Relaxed structures from a DFT study of Mg substituting for Sc at the Σ11 (113)[1-10] symmetric tilt grain boundary in L12 Al3Sc

They can include metastable forms and reference structures, such as a clean host or a free molecule. Learned potentials proposed many of the starting structures, and made any amorphous part.

A periodic cell (Al132MgSc43), relaxed in r2SCAN with the first 24 atoms held:
176
Lattice="11.5587 0 0 -2.8897 9.5839 0 0 0 27.6791" pbc="T T T"
Al 4.335 4.705 0
Al 10.114 4.705 0
Sc 1.445 4.833 0
Sc 7.224 4.833 0
Al 0.033 9.565 0
Al 2.856 9.565 0
Al 5.812 9.565 0
Al 8.636 9.565 0
Al -0.01 2.573 1.354
Al 2.9 2.573 1.354
Al 5.769 2.573 1.354
Al 8.679 2.573 1.354
Al 1.445 7.404 1.386
Al 7.224 7.404 1.386
Sc -1.445 7.397 1.471
Sc 4.335 7.397 1.471
Sc -1.445 7.397 26.208
Sc 4.335 7.397 26.208
Al -0.01 2.573 26.325
Al 2.9 2.573 26.325
Al 5.769 2.573 26.325
Al 8.679 2.573 26.325
Al 1.445 7.404 26.293
Al 7.224 7.404 26.293
Sc 4.335 0.411 2.615
Sc 10.113 0.412 2.617
Al 1.445 0.466 2.56
Al 7.224 0.465 2.561
Al 0.008 5.19 2.554
Al 2.884 5.19 2.555
Al 5.787 5.189 2.556
Al 8.662 5.19 2.555
Sc 1.446 3.049 3.838
Al 4.335 3.047 3.812
Sc 7.225 3.047 3.838
Al 10.114 3.049 3.812
Al 0.003 7.845 3.854
Al 2.888 7.845 3.856
Al 5.782 7.844 3.854
Al 8.667 7.845 3.853
Sc -1.444 5.661 5.039
Sc 4.336 5.658 5.045
Al 0.002 0.876 5.069
Al 2.886 0.874 5.07
Al 5.783 0.875 5.07
Al 8.667 0.875 5.07
Al 1.445 5.669 5.054
Al 7.226 5.667 5.053
Al -0.003 3.493 6.308
Al 2.891 3.491 6.311
Al 5.779 3.491 6.311
Al 8.674 3.493 6.308
Al -1.443 8.275 6.313
Sc 1.445 8.286 6.316
Al 4.335 8.276 6.314
Sc 7.225 8.282 6.309
Sc 1.445 1.307 7.535
Al 4.334 1.318 7.544
Sc 7.225 1.311 7.535
Al 10.115 1.318 7.532
Al -0.004 6.096 7.534
Al 2.892 6.097 7.537
Al 5.779 6.098 7.538
Al 8.673 6.097 7.536
Al 1.449 3.918 8.795
Sc 4.334 3.936 8.799
Al 7.221 3.924 8.799
Sc 10.114 3.928 8.814
Al 0.003 8.716 8.776
Al 2.889 8.716 8.777
Al 5.783 8.717 8.771
Al 8.667 8.717 8.771
Al 0.007 1.745 9.994
Al 2.884 1.745 10.009
Al 5.785 1.743 10.007
Al 8.665 1.744 9.995
Al -1.444 6.539 10.032
Sc 1.444 6.537 9.996
Al 4.334 6.532 10.037
Sc 7.225 6.548 10.003
Sc -1.457 9.166 11.219
Sc 4.348 9.16 11.218
Al 0.014 4.394 11.292
Al 2.884 4.386 11.301
Al 5.785 4.39 11.302
Al 8.657 4.399 11.293
Al 1.446 9.122 11.273
Al 7.224 9.13 11.285
Mg 4.337 2.169 12.391
Sc 10.116 2.195 12.377
Al 1.464 2.184 12.463
Al 7.21 2.183 12.462
Al -0.002 7.017 12.481
Al 2.895 7.016 12.483
Al 5.769 7.01 12.489
Al 8.676 7.011 12.487
Al 0.032 0.028 13.84
Al 2.852 0.002 13.828
Al 5.814 0.003 13.83
Al 8.634 0.026 13.84
Sc 1.433 4.776 13.839
Sc 7.234 4.77 13.844
Al -1.446 4.879 13.838
Al 4.333 4.916 13.832
Al 1.427 2.19 15.217
Al 7.23 2.185 15.215
Al -0.019 7.013 15.192
Al 2.902 7.022 15.191
Al 5.767 7.029 15.19
Al 8.679 7.019 15.193
Sc 4.328 2.202 15.269
Sc 10.108 2.186 15.315
Al 0.005 4.399 16.389
Al 2.881 4.399 16.373
Al 5.781 4.396 16.373
Al 8.659 4.398 16.393
Al 1.441 9.136 16.377
Al 7.221 9.122 16.402
Sc -1.447 9.18 16.451
Sc 4.331 9.184 16.454
Al -1.446 6.543 17.648
Al 4.331 6.543 17.641
Al 0.001 1.746 17.691
Al 2.887 1.748 17.676
Al 8.661 1.747 17.692
Al 5.775 1.75 17.675
Sc 1.444 6.545 17.663
Sc 7.22 6.538 17.667
Al 1.442 3.926 18.882
Sc 4.332 3.932 18.869
Al 7.222 3.924 18.886
Sc 10.111 3.928 18.877
Al 0 8.717 18.9
Al 2.882 8.719 18.9
Al 5.78 8.714 18.905
Al 8.664 8.713 18.905
Sc 1.445 1.312 20.139
Al 4.333 1.318 20.142
Sc 7.22 1.311 20.139
Al -0.003 6.098 20.137
Al 2.888 6.097 20.136
Al 5.776 6.097 20.137
Al 8.668 6.097 20.14
Al 10.112 1.315 20.151
Al -0.002 3.495 21.37
Al 2.89 3.495 21.369
Al 5.776 3.494 21.37
Al 8.668 3.494 21.372
Al -1.447 8.275 21.361
Sc 1.443 8.281 21.368
Al 4.332 8.275 21.361
Sc 7.221 8.279 21.372
Al 0.002 0.876 22.607
Al 2.886 0.876 22.607
Al 5.781 0.876 22.607
Al 8.665 0.876 22.608
Sc -1.446 5.662 22.634
Al 1.444 5.667 22.625
Sc 4.333 5.662 22.632
Al 7.223 5.666 22.627
Sc 1.444 3.049 23.842
Sc 7.223 3.048 23.843
Al 0.002 7.845 23.824
Al 2.887 7.844 23.824
Al 5.78 7.845 23.824
Al 8.666 7.845 23.825
Al 10.113 3.05 23.867
Al 4.333 3.05 23.866
Sc 4.335 0.412 25.061
Sc 10.114 0.412 25.062
Al 1.444 0.466 25.12
Al 7.224 0.466 25.12
Al 0.008 5.19 25.123
Al 2.88 5.191 25.123
Al 5.786 5.189 25.123
Al 8.66 5.191 25.124

A periodic cell (Al132MgSc43), relaxed in r2SCAN with the first 24 atoms held:
176
Lattice="11.5587 0 0 -2.8897 9.5839 0 0 0 27.6791" pbc="T T T"
Al 4.335 4.705 0
Al 10.114 4.705 0
Sc 1.445 4.833 0
Sc 7.224 4.833 0
Al 0.033 9.565 0
Al 2.856 9.565 0
Al 5.812 9.565 0
Al 8.636 9.565 0
Al -0.01 2.573 1.354
Al 2.9 2.573 1.354
Al 5.769 2.573 1.354
Al 8.679 2.573 1.354
Al 1.445 7.404 1.386
Al 7.224 7.404 1.386
Sc -1.445 7.397 1.471
Sc 4.335 7.397 1.471
Sc -1.445 7.397 26.208
Sc 4.335 7.397 26.208
Al -0.01 2.573 26.325
Al 2.9 2.573 26.325
Al 5.769 2.573 26.325
Al 8.679 2.573 26.325
Al 1.445 7.404 26.293
Al 7.224 7.404 26.293
Sc 4.334 0.411 2.614
Sc 10.114 0.412 2.613
Al 1.445 0.466 2.556
Al 7.224 0.466 2.557
Al 0.008 5.19 2.552
Al 2.883 5.19 2.551
Al 5.788 5.189 2.551
Al 8.662 5.19 2.551
Sc 1.446 3.047 3.831
Al 4.335 3.05 3.807
Sc 7.225 3.048 3.833
Al 10.115 3.05 3.807
Al 0.003 7.844 3.85
Al 2.888 7.845 3.851
Al 5.782 7.845 3.85
Al 8.666 7.844 3.85
Sc -1.445 5.662 5.038
Al 1.446 5.666 5.046
Sc 4.336 5.66 5.037
Al 7.225 5.667 5.047
Al 0.003 0.876 5.065
Al 2.887 0.876 5.066
Al 5.782 0.875 5.065
Al 8.666 0.875 5.065
Al 0 3.493 6.298
Al 2.891 3.492 6.298
Al 5.78 3.493 6.298
Al 8.669 3.494 6.299
Al -1.445 8.276 6.31
Sc 1.445 8.28 6.304
Al 4.336 8.275 6.309
Sc 7.224 8.282 6.299
Sc 1.445 1.312 7.534
Al 4.334 1.318 7.52
Sc 7.225 1.31 7.53
Al 10.115 1.315 7.521
Al -0.003 6.095 7.529
Al 2.894 6.096 7.529
Al 5.781 6.098 7.531
Al 8.668 6.098 7.532
Al 1.445 3.925 8.784
Sc 4.337 3.931 8.784
Al 7.225 3.924 8.787
Sc 10.112 3.929 8.785
Al 0.002 8.717 8.765
Al 2.889 8.717 8.767
Al 5.786 8.715 8.766
Al 8.664 8.715 8.766
Al 0.001 1.747 9.983
Al 2.889 1.749 9.983
Al 5.782 1.749 9.981
Al 8.67 1.747 9.982
Al -1.441 6.536 10.024
Al 4.331 6.538 10.027
Sc 7.224 6.539 10.009
Sc 1.445 6.551 9.983
Sc -1.445 9.175 11.215
Sc 4.336 9.182 11.216
Al 0.013 4.402 11.282
Al 2.877 4.403 11.281
Al 5.785 4.395 11.279
Al 8.665 4.395 11.28
Al 1.444 9.12 11.279
Al 7.225 9.121 11.278
Al 1.448 2.183 12.44
Sc 4.34 2.179 12.364
Sc 10.114 2.181 12.366
Al 7.226 2.187 12.451
Al -0.002 6.999 12.482
Al 2.891 7.002 12.482
Al 5.766 7.011 12.486
Al 8.683 7.007 12.486
Al 0.049 0.019 13.839
Al 2.845 0.018 13.838
Al 5.813 0.011 13.839
Al 8.626 0.012 13.838
Mg 1.443 4.717 13.838
Sc 7.222 4.76 13.839
Al -1.428 4.882 13.838
Al 4.314 4.886 13.836
Al 1.441 2.183 15.236
Al 7.218 2.186 15.225
Al -0.004 6.998 15.195
Al 2.89 7.004 15.195
Al 5.764 7.012 15.19
Al 8.683 7.007 15.191
Sc 4.332 2.18 15.313
Sc 10.106 2.182 15.311
Al 0.011 4.401 16.395
Al 2.872 4.403 16.396
Al 5.784 4.394 16.397
Al 8.662 4.396 16.398
Al 1.442 9.119 16.396
Al 7.223 9.12 16.397
Sc -1.448 9.176 16.462
Sc 4.334 9.183 16.461
Al -0.003 1.748 17.694
Al 2.887 1.748 17.695
Al 5.778 1.749 17.695
Al 8.667 1.747 17.696
Al -1.443 6.537 17.653
Al 4.329 6.54 17.651
Sc 7.223 6.539 17.668
Sc 1.443 6.55 17.694
Al 1.442 3.926 18.893
Sc 4.335 3.931 18.893
Al 7.223 3.925 18.89
Sc 10.11 3.928 18.893
Al -0.001 8.717 18.911
Al 2.887 8.718 18.91
Al 5.783 8.715 18.911
Al 8.661 8.715 18.912
Sc 1.443 1.312 20.143
Sc 7.223 1.311 20.148
Al -0.005 6.095 20.148
Al 2.891 6.096 20.149
Al 5.779 6.098 20.146
Al 8.666 6.097 20.146
Al 4.333 1.318 20.158
Al 10.113 1.316 20.157
Al -0.001 3.493 21.379
Al 2.889 3.493 21.38
Al 5.778 3.494 21.379
Al 8.668 3.494 21.38
Al -1.448 8.275 21.367
Sc 1.444 8.279 21.373
Al 4.334 8.274 21.368
Sc 7.222 8.281 21.379
Al 0.002 0.876 22.613
Al 2.887 0.877 22.612
Al 5.782 0.875 22.613
Al 8.665 0.876 22.614
Sc -1.447 5.662 22.64
Al 1.444 5.666 22.633
Sc 4.334 5.661 22.641
Al 7.223 5.667 22.632
Sc 1.444 3.047 23.848
Sc 7.223 3.049 23.845
Al 0.002 7.845 23.827
Al 2.888 7.845 23.827
Al 5.781 7.845 23.828
Al 8.666 7.844 23.828
Al 4.333 3.049 23.871
Al 10.113 3.049 23.871
Sc 4.334 0.411 25.064
Sc 10.114 0.412 25.065
Al 1.445 0.466 25.124
Al 7.224 0.467 25.123
Al 0.008 5.189 25.127
Al 2.881 5.191 25.128
Al 5.787 5.189 25.127
Al 8.659 5.191 25.128

A periodic cell (Al132MgSc43), relaxed in r2SCAN with the first 24 atoms held:
176
Lattice="11.5587 0 0 -2.8897 9.5839 0 0 0 27.6791" pbc="T T T"
Al 4.335 4.705 0
Al 10.114 4.705 0
Sc 1.445 4.833 0
Sc 7.224 4.833 0
Al 0.033 9.565 0
Al 2.856 9.565 0
Al 5.812 9.565 0
Al 8.636 9.565 0
Al -0.01 2.573 1.354
Al 2.9 2.573 1.354
Al 5.769 2.573 1.354
Al 8.679 2.573 1.354
Al 1.445 7.404 1.386
Al 7.224 7.404 1.386
Sc -1.445 7.397 1.471
Sc 4.335 7.397 1.471
Sc -1.445 7.397 26.208
Sc 4.335 7.397 26.208
Al -0.01 2.573 26.325
Al 2.9 2.573 26.325
Al 5.769 2.573 26.325
Al 8.679 2.573 26.325
Al 1.445 7.404 26.293
Al 7.224 7.404 26.293
Sc 4.335 0.413 2.618
Sc 10.113 0.411 2.617
Al 1.445 0.465 2.561
Al 7.224 0.465 2.559
Al 0.008 5.19 2.553
Al 2.883 5.191 2.556
Al 5.787 5.19 2.557
Al 8.662 5.19 2.554
Sc 1.446 3.049 3.832
Sc 7.225 3.046 3.837
Al 10.116 3.05 3.808
Al 4.334 3.052 3.812
Al 0.002 7.845 3.852
Al 2.887 7.845 3.854
Al 5.782 7.844 3.853
Al 8.668 7.845 3.852
Sc -1.443 5.662 5.042
Al 0.005 0.876 5.068
Al 2.885 0.876 5.071
Al 5.78 0.874 5.07
Al 8.668 0.873 5.069
Al 1.447 5.667 5.051
Sc 4.335 5.666 5.052
Al 7.224 5.668 5.05
Al 0.002 3.493 6.303
Al 2.89 3.494 6.303
Al 5.777 3.497 6.304
Al 8.673 3.496 6.304
Al -1.443 8.277 6.314
Sc 1.446 8.28 6.306
Al 4.336 8.28 6.325
Sc 7.225 8.283 6.304
Sc 1.445 1.308 7.542
Al 4.339 1.313 7.531
Sc 7.225 1.318 7.521
Al 10.11 1.315 7.531
Al 0 6.1 7.532
Al 2.891 6.101 7.541
Al 5.78 6.102 7.541
Al 8.671 6.101 7.533
Al 1.446 3.923 8.787
Sc 4.333 3.932 8.792
Al 7.224 3.917 8.789
Sc 10.116 3.936 8.796
Al 0.009 8.715 8.773
Al 2.903 8.721 8.8
Al 5.768 8.718 8.799
Al 8.664 8.713 8.773
Al 0.003 1.747 9.989
Al 2.89 1.748 9.992
Al 5.786 1.734 9.991
Al 8.663 1.733 9.991
Al -1.445 6.543 10.032
Sc 1.434 6.536 9.998
Sc 7.236 6.527 9.998
Al 4.335 6.563 10.04
Sc -1.444 9.178 11.222
Al 0.006 4.399 11.286
Al 2.881 4.405 11.278
Al 5.786 4.405 11.283
Al 8.668 4.4 11.291
Al 1.449 9.125 11.28
Al 7.221 9.117 11.278
Mg 4.335 9.197 11.324
Sc 4.331 2.216 12.373
Al 7.228 2.2 12.443
Sc 10.122 2.197 12.372
Al 1.448 2.18 12.452
Al -0.009 7.016 12.482
Al 2.887 7.015 12.474
Al 5.781 7.015 12.473
Al 8.68 7.014 12.481
Al 0.039 0.021 13.839
Al 2.849 0.023 13.836
Sc 1.443 4.749 13.838
Sc 7.226 4.757 13.844
Al -1.445 4.882 13.837
Al 4.333 4.896 13.838
Al 5.785 0.019 13.858
Al 8.656 0.017 13.858
Al 1.438 2.182 15.228
Al 7.216 2.183 15.214
Al -0.011 7.017 15.182
Al 2.896 7.017 15.176
Al 5.768 7.018 15.177
Al 8.677 7.019 15.183
Sc 4.326 2.197 15.313
Sc 10.108 2.196 15.311
Al 0.007 4.399 16.391
Al 2.875 4.4 16.392
Al 5.784 4.4 16.39
Al 8.659 4.402 16.392
Al 1.439 9.128 16.396
Al 7.224 9.127 16.396
Sc 4.331 9.18 16.445
Sc -1.447 9.175 16.459
Al 4.332 6.545 17.642
Al 0 1.746 17.69
Al 2.882 1.747 17.692
Al 5.778 1.747 17.69
Al 8.663 1.745 17.691
Al -1.447 6.541 17.651
Sc 1.442 6.544 17.668
Sc 7.223 6.544 17.667
Al 1.442 3.926 18.888
Sc 4.332 3.933 18.875
Al 7.221 3.925 18.887
Sc 10.111 3.93 18.878
Al 0 8.714 18.907
Al 2.885 8.715 18.903
Al 5.779 8.714 18.903
Al 8.663 8.714 18.907
Sc 1.443 1.309 20.144
Sc 7.223 1.31 20.143
Al -0.003 6.096 20.142
Al 2.889 6.098 20.141
Al 5.776 6.099 20.14
Al 8.668 6.097 20.142
Al 4.333 1.318 20.151
Al 10.111 1.317 20.152
Al -0.003 3.495 21.372
Al 2.89 3.495 21.372
Al 5.776 3.495 21.372
Al 8.669 3.495 21.373
Al -1.447 8.274 21.365
Sc 1.443 8.281 21.371
Al 4.333 8.274 21.363
Sc 7.222 8.281 21.372
Al 0.002 0.875 22.61
Al 2.886 0.876 22.61
Al 5.781 0.875 22.609
Al 8.665 0.876 22.609
Sc -1.446 5.661 22.638
Al 1.443 5.667 22.628
Sc 4.333 5.662 22.636
Al 7.223 5.667 22.628
Sc 1.444 3.048 23.843
Sc 7.223 3.048 23.843
Al 0.001 7.845 23.826
Al 2.887 7.844 23.826
Al 5.781 7.845 23.826
Al 8.666 7.844 23.826
Al 4.333 3.05 23.868
Al 10.113 3.049 23.869
Sc 4.335 0.412 25.062
Sc 10.113 0.412 25.063
Al 1.444 0.466 25.121
Al 7.224 0.466 25.122
Al 0.007 5.189 25.124
Al 2.881 5.191 25.125
Al 5.786 5.189 25.125
Al 8.66 5.191 25.125

A periodic cell (Al132MgSc43), relaxed in r2SCAN with the first 24 atoms held:
176
Lattice="11.5587 0 0 -2.8897 9.5839 0 0 0 27.6791" pbc="T T T"
Al 4.335 4.705 0
Al 10.114 4.705 0
Sc 1.445 4.833 0
Sc 7.224 4.833 0
Al 0.033 9.565 0
Al 2.856 9.565 0
Al 5.812 9.565 0
Al 8.636 9.565 0
Al -0.01 2.573 1.354
Al 2.9 2.573 1.354
Al 5.769 2.573 1.354
Al 8.679 2.573 1.354
Al 1.445 7.404 1.386
Al 7.224 7.404 1.386
Sc -1.445 7.397 1.471
Sc 4.335 7.397 1.471
Sc -1.445 7.397 26.208
Sc 4.335 7.397 26.208
Al -0.01 2.573 26.325
Al 2.9 2.573 26.325
Al 5.769 2.573 26.325
Al 8.679 2.573 26.325
Al 1.445 7.404 26.293
Al 7.224 7.404 26.293
Sc 4.334 0.412 2.612
Sc 10.114 0.411 2.616
Al 1.446 0.466 2.557
Al 7.224 0.467 2.56
Al 0.009 5.189 2.551
Al 2.883 5.19 2.551
Al 5.788 5.189 2.552
Al 8.662 5.19 2.551
Sc 1.446 3.048 3.834
Al 4.336 3.048 3.808
Al 10.114 3.049 3.807
Sc 7.225 3.051 3.841
Al 0.005 7.845 3.851
Al 2.886 7.846 3.853
Al 5.782 7.844 3.852
Al 8.667 7.844 3.852
Sc -1.442 5.661 5.031
Al 1.446 5.667 5.05
Sc 4.335 5.659 5.034
Al 0.004 0.876 5.067
Al 2.889 0.875 5.067
Al 5.78 0.875 5.066
Al 8.665 0.876 5.066
Al 7.225 5.671 5.053
Al -0.001 3.495 6.301
Al 2.893 3.495 6.301
Al 5.776 3.495 6.307
Al 8.675 3.494 6.306
Al -1.448 8.274 6.313
Sc 1.445 8.278 6.315
Al 4.34 8.271 6.312
Sc 7.225 8.284 6.298
Sc 1.447 1.316 7.531
Al 4.336 1.316 7.525
Sc 7.224 1.308 7.526
Al 10.113 1.31 7.525
Al -0.006 6.091 7.534
Al 2.896 6.094 7.534
Al 5.783 6.096 7.538
Al 8.668 6.094 7.538
Al 1.445 3.926 8.788
Sc 4.328 3.926 8.795
Al 7.225 3.933 8.786
Sc 10.122 3.914 8.795
Al 0.001 8.717 8.773
Al 2.891 8.716 8.775
Al 5.784 8.706 8.774
Al 8.667 8.706 8.774
Al 0.007 1.74 9.989
Al 2.888 1.747 9.986
Al 8.666 1.747 9.987
Al 5.782 1.753 9.982
Al -1.453 6.537 10.027
Sc 1.445 6.542 10.002
Al 4.343 6.543 10.03
Mg 7.224 6.541 10.015
Sc -1.438 9.183 11.227
Sc 4.329 9.196 11.225
Al 0.008 4.399 11.276
Al 2.884 4.401 11.278
Al 5.791 4.407 11.288
Al 8.657 4.405 11.286
Al 1.446 9.124 11.274
Al 7.224 9.116 11.275
Al 1.448 2.186 12.447
Sc 4.334 2.19 12.368
Sc 10.119 2.193 12.374
Al 7.227 2.193 12.46
Al -0.007 7.018 12.48
Al 2.896 7.02 12.479
Al 5.781 7.016 12.489
Al 8.666 7.011 12.488
Al 0.038 0.03 13.845
Al 2.853 0.022 13.838
Al 5.811 0.021 13.841
Al 8.629 0.027 13.844
Sc 1.444 4.762 13.822
Al -1.45 4.885 13.845
Al 4.338 4.887 13.843
Sc 7.224 4.757 13.861
Al 1.438 2.188 15.223
Al 7.218 2.188 15.233
Al -0.01 7.018 15.191
Al 2.894 7.019 15.19
Al 5.765 7.018 15.198
Al 8.679 7.016 15.199
Sc 4.329 2.195 15.31
Sc 10.106 2.196 15.312
Al 0.007 4.403 16.39
Al 2.877 4.404 16.391
Al 5.784 4.4 16.399
Al 8.658 4.401 16.401
Al 1.441 9.125 16.398
Al 7.221 9.127 16.398
Sc -1.448 9.181 16.456
Sc 4.331 9.181 16.457
Al -1.446 6.543 17.65
Al 4.331 6.542 17.649
Al 2.883 1.748 17.691
Al 5.778 1.748 17.694
Al 8.663 1.748 17.697
Al 0 1.75 17.692
Sc 1.443 6.544 17.679
Sc 7.221 6.545 17.677
Al 1.442 3.926 18.89
Sc 4.33 3.931 18.883
Al 7.221 3.926 18.893
Sc 10.113 3.932 18.884
Al 0 8.717 18.908
Al 2.884 8.717 18.908
Al 5.779 8.717 18.91
Al 8.663 8.718 18.909
Sc 1.443 1.313 20.145
Sc 7.222 1.311 20.148
Al -0.004 6.098 20.145
Al 2.889 6.098 20.146
Al 5.776 6.098 20.145
Al 8.668 6.098 20.146
Al 4.332 1.319 20.154
Al 10.112 1.319 20.155
Al -0.003 3.495 21.377
Al 2.889 3.495 21.377
Al 5.776 3.495 21.376
Al 8.669 3.495 21.377
Al -1.447 8.275 21.366
Sc 1.443 8.282 21.374
Al 4.333 8.275 21.367
Sc 7.222 8.282 21.375
Al 0.002 0.877 22.612
Al 2.886 0.877 22.612
Al 5.782 0.876 22.612
Al 8.665 0.877 22.613
Sc -1.446 5.662 22.639
Al 1.443 5.668 22.63
Sc 4.333 5.662 22.639
Al 7.223 5.667 22.63
Sc 1.444 3.049 23.845
Sc 7.223 3.049 23.845
Al 0.002 7.845 23.827
Al 2.887 7.844 23.827
Al 5.78 7.846 23.827
Al 8.666 7.845 23.827
Al 10.113 3.05 23.871
Al 4.333 3.05 23.87
Sc 4.334 0.411 25.064
Sc 10.113 0.412 25.064
Al 1.444 0.467 25.122
Al 7.224 0.467 25.123
Al 0.008 5.19 25.126
Al 2.88 5.191 25.126
Al 5.787 5.189 25.126
Al 8.66 5.191 25.127

A slab (Al132MgSc43), relaxed in r2SCAN with the first 24 atoms held:
176
Lattice="11.5587 0 0 -2.8897 9.5839 0 0 0 39.16" pbc="T T F"
Sc -1.445 7.403 18.724
Sc 4.334 7.403 18.724
Al -0.007 2.579 18.839
Al 2.896 2.579 18.839
Al 5.773 2.579 18.839
Al 8.675 2.579 18.839
Al 1.444 7.412 18.81
Al 7.224 7.412 18.81
Al 4.334 4.71 20.189
Al 10.114 4.71 20.189
Sc 1.444 4.84 20.193
Sc 7.224 4.84 20.193
Al 0.034 9.574 20.193
Al 2.855 9.574 20.193
Al 5.814 9.574 20.193
Al 8.635 9.574 20.193
Al -0.008 2.581 21.546
Al 2.897 2.581 21.546
Al 5.772 2.581 21.546
Al 8.677 2.581 21.546
Al 1.444 7.412 21.581
Al 7.224 7.412 21.581
Sc -1.445 7.401 21.663
Sc 4.334 7.401 21.663
Sc 1.445 4.729 6.496
Sc 7.224 4.729 6.496
Al -1.444 4.983 6.55
Al 4.335 4.983 6.55
Al 0.081 9.556 6.59
Al 2.808 9.557 6.589
Al 5.861 9.556 6.59
Al 8.588 9.557 6.589
Al 1.445 2.104 7.559
Al 7.224 2.104 7.559
Al 0.026 6.992 7.622
Al 2.865 6.992 7.621
Al 5.805 6.992 7.622
Al 8.644 6.992 7.622
Sc 4.335 2.245 7.658
Sc 10.114 2.245 7.658
Al -0.001 4.364 8.935
Al 2.89 4.365 8.937
Al 5.778 4.364 8.935
Al 8.67 4.365 8.937
Sc -1.445 9.122 8.987
Sc 4.335 9.122 8.987
Al 1.445 9.155 8.991
Al 7.224 9.154 8.991
Al 2.877 1.759 10.149
Al 5.792 1.759 10.15
Al 8.657 1.759 10.149
Al -1.445 6.513 10.122
Al 4.335 6.513 10.122
Al 0.012 1.759 10.15
Sc 1.445 6.52 10.216
Sc 7.224 6.52 10.216
Al 1.445 3.928 11.432
Sc 4.335 3.928 11.419
Al 7.224 3.928 11.432
Sc 10.114 3.928 11.42
Al -0.005 8.705 11.428
Al 2.896 8.705 11.428
Al 5.774 8.705 11.428
Al 8.676 8.705 11.428
Sc 1.445 1.318 12.644
Al 4.335 1.313 12.64
Sc 7.224 1.318 12.644
Al 10.114 1.313 12.64
Al -0.006 6.099 12.665
Al 2.896 6.099 12.665
Al 5.773 6.099 12.665
Al 8.675 6.099 12.665
Al -0.004 3.491 13.894
Al 2.893 3.491 13.894
Al 5.775 3.491 13.894
Al 8.673 3.491 13.893
Al -1.445 8.283 13.895
Sc 1.445 8.287 13.884
Al 4.334 8.283 13.895
Sc 7.224 8.287 13.885
Al 0.002 0.883 15.119
Al 2.887 0.882 15.119
Al 5.781 0.883 15.119
Al 8.666 0.882 15.119
Al 1.445 5.669 15.14
Al 7.224 5.669 15.141
Sc -1.445 5.663 15.162
Sc 4.335 5.663 15.162
Al 2.886 7.85 16.342
Al 5.781 7.85 16.343
Al 0.002 7.85 16.342
Al 8.666 7.85 16.342
Sc 1.445 3.052 16.358
Al 4.335 3.052 16.385
Sc 7.224 3.052 16.357
Al 10.114 3.052 16.385
Sc 4.334 0.418 17.575
Sc 10.113 0.418 17.575
Al 1.445 0.47 17.633
Al 7.224 0.47 17.633
Al 0.01 5.196 17.64
Al 2.88 5.196 17.641
Al 5.788 5.196 17.64
Al 8.659 5.196 17.641
Al 0.009 5.197 22.746
Al 2.88 5.197 22.745
Al 5.789 5.197 22.746
Al 8.658 5.198 22.745
Sc 4.334 0.418 22.804
Sc 10.114 0.419 22.807
Al 1.444 0.47 22.754
Al 7.224 0.47 22.754
Sc 1.444 3.052 24.022
Al 4.334 3.052 24.003
Sc 7.225 3.051 24.022
Al 10.114 3.052 24.007
Al 8.666 7.854 24.05
Al 0.001 7.854 24.051
Al 2.888 7.854 24.051
Al 5.781 7.854 24.05
Sc -1.446 5.669 25.23
Al 1.443 5.674 25.229
Sc 4.335 5.665 25.232
Al 7.226 5.674 25.229
Al 0.002 0.88 25.26
Al 2.886 0.878 25.26
Al 5.783 0.878 25.26
Al 8.667 0.88 25.26
Al -0.001 3.493 26.493
Al 2.882 3.491 26.488
Al 5.787 3.492 26.488
Al 8.67 3.493 26.494
Al -1.444 8.279 26.521
Sc 1.444 8.293 26.517
Al 4.334 8.281 26.518
Sc 7.225 8.293 26.516
Sc 1.442 1.318 27.724
Al 4.334 1.317 27.728
Sc 7.227 1.321 27.723
Al 10.114 1.322 27.723
Al 0.003 6.088 27.721
Al 2.881 6.09 27.714
Al 5.788 6.09 27.716
Al 8.667 6.088 27.722
Sc 4.334 3.911 28.911
Al 1.446 3.899 29.027
Al 7.222 3.899 29.03
Sc 10.113 3.903 28.967
Al 0.008 8.74 29.005
Al 2.881 8.737 29.003
Al 5.789 8.734 29.002
Al 8.659 8.736 29.006
Al 0.012 1.748 30.222
Al 8.652 1.743 30.224
Al 2.894 1.761 30.234
Al 5.776 1.756 30.234
Al -1.44 6.547 30.161
Sc 1.443 6.511 30.159
Al 4.329 6.529 30.153
Sc 7.225 6.508 30.167
Al 2.911 4.348 31.495
Al 5.759 4.335 31.497
Sc -1.455 9.204 31.493
Sc 4.346 9.177 31.483
Al -0.002 4.376 31.56
Al 8.664 4.365 31.56
Al 1.448 9.089 31.573
Al 7.223 9.055 31.602
Al 1.435 2.349 32.615
Al 7.233 2.33 32.617
Al 2.969 6.918 32.563
Al 5.681 6.893 32.556
Al 8.762 6.93 32.56
Al -0.075 6.956 32.572
Sc 10.114 2.095 32.667
Mg 4.328 2.093 32.803
